We ran PBE+D3(BJ) on a neutral I vacancy (site 1 of 2) in Sb2SSeI2 (Pmn21) (24-atom cell) (remark: doubtful) and found that its net spin moment of the cell is 0.332 μB and its largest spin moment on one atom is 0.047 μB.

When a (11-20)-oriented Al2AsGaP2 surface (P3m1) (5.9 Å thick film) is calculated with PBE0@PBE, the calculated band gap is 1.79 eV.